Q: What does r²SCAN+rVV10 give for KCu2S2 (P42/m)?
A: The magnetic moment is 0.00 μB per atom.

Task: estimate the r²SCAN result for Rb2CdF4 (I4/mmm).
Answer: magnetic moment 0.00 μB per atom

Task: estimate the r²SCAN+rVV10 result for BiGeSbSe4 (R3m).
Answer: magnetic moment 0.00 μB per atom

Task: estimate the r²SCAN result for TlScOF2 (P4/mmm).
Answer: magnetic moment 0.00 μB per atom

Q: What does r²SCAN give for DyThSbO2 (P4/nmm) (remark: 4f moments left out)?
A: The magnetic moment is 0.00 μB per atom.

Q: What does vdW-DF3-opt2 give for ZrAsTe (Immm)?
A: The magnetic moment is 0.00 μB per atom.

Task: estimate the r²SCAN+rVV10 result for CaSiO2(OH)2 (Fdd2).
Answer: magnetic moment 0.00 μB per atom

Q: What does HSE06 give for double perovskite Ba2MgWO6 (Fm-3m)?
A: The magnetic moment is 0.00 μB per atom.

Task: estimate the r²SCAN+rVV10 result for PNS (I212121).
Answer: magnetic moment 0.00 μB per atom

Q: What does r²SCAN give for KNaSO4 (P3m1)?
A: The magnetic moment is 0.00 μB per atom.

Q: What does r²SCAN give for Rb2W4O13 (P6)?
A: The magnetic moment is 0.00 μB per atom.

Task: estimate the r²SCAN result for RbAlTiO4 (Pna21).
Answer: magnetic moment 0.00 μB per atom

Q: What does r²SCAN give for Ba2Ca2Ni3C5 (C2/m)?
A: The magnetic moment is 0.00 μB per atom.

Task: estimate the r²SCAN result for H5O2F (P21212).
Answer: magnetic moment 0.00 μB per atom

Q: What does r²SCAN give for antimonyl chloride (Pnma)?
A: The magnetic moment is 0.00 μB per atom.

Q: What does r²SCAN+rVV10 give for Al3AsSe2S (Amm2)?
A: The magnetic moment is 0.00 μB per atom.